[vdW-DF3-opt1] CaMgZn2Se4 (space group Imm2, orthorhombic) (remark: doubtful: it includes the strain energy of another functional's geometry): configurational energy (Amm2 ordering taken as zero) = 3.687 meV/atom